Computed values

- arsenolite (arsenic trioxide), (331) facet: DFT-r2SCAN surface energy 0.06 J/m²
- FrRbKAs(331) slab (space group F-43m): DFT-r2SCAN (remark: perhaps lowered by a distortion) surface energy 0.22 J/m²
- CdZr2O2 (space group I4/mmm), (105) surface: DFT-r2SCAN surface energy 1.14 J/m²
- KNdF4(101) slab (space group Pnma): DFT-r2SCAN surface energy 0.59 J/m²
- Be4Ga2Ge3SiN10(170) slab (space group C2): DFT-r2SCAN (remark: may be polar) surface energy 3.19 J/m²
- calcium magnesium nitride(01-11) slab (space group P-3m1): DFT-r2SCAN surface energy 1.04 J/m²
- ScSbO4(010) slab (space group Cmmm): DFT-r2SCAN surface energy 0.78 J/m²
- HgInSbTe(0001) slab (space group R3m): r2SCAN+rVV10 surface energy 0.16 J/m²